B substituting for Al at the 180° domain wall on (11-20) in wurtzite AlN, one defect of charge 0 per 107 Å² of armchair inversion boundary
functional: r2SCAN+rVV10
minimum bond length at B in the minimum-energy configuration at the domain wall: 1.64 angstrom
QTAIM (Bader) net charge of B at its lowest-energy position at the domain wall: 2.20 e
shortest B bond length in the preferred domain: 1.66 angstrom
QTAIM (Bader) net charge of B in its favored domain: 2.18 e